DFT results

KInF3 in C2/m / DFT (r2SCAN) / energy offset between the first and second valence bands 2.68 eV